Computed values

| Crystal | Space group | Functional | Mean imaginary part of the interband dielectric function from 800 to 2500 nm |
|---|---|---|---|
| La4 O1 Sb2 | I4/mmm | r2SCAN+rVV10 | 22 |
| Al1 Ga2 Ge2 Pt1 Sc3 | Amm2 | DFT (r2SCAN) | 21 |